triclinic CuGaCOCl4 (P-1, no. 2) / r²SCAN+D4 / formation energy -1.0 eV per atom
Cs2Zn3Te4 (Ibam), temperature: 300 / Boltzmann equation in PET-MAD, on a structure that the potential relaxed and DFT didn't / directionally averaged lattice contribution to the thermal conductivity at room temperature (MLFF + BTE) 0.68 W/m·K / lattice thermal conductivity (LTC) along the highest-LTC direction, MLFF-based BTE, 300 K 0.79 W/m·K / lowest directional lattice thermal conductivity at room temperature from the Boltzmann transport equation with a machine-learning interatomic potential 0.50 W/m·K / ratio of maximum to minimum directional lattice thermal conductivity at room temperature from the Boltzmann transport equation with a machine learning interatomic potential 1.59 / directionally averaged lattice thermal conductivity κL of the isotopically pure crystal at room temperature from the phonon BTE with an ML potential 0.69 W/m·K / mean relative phonon linewidth at room temperature (BTE, machine-learning potential) 3.10 %
V5Ga2C3 (R-3m) / r2SCAN / average volume per atom 11 Å3/atom
cubic NiO2 (Fd-3m, no. 227) / Slack's formula on r²SCAN+U's elastic constants / Slack-model lattice thermal conductivity κL at room temperature 11.4 W/m·K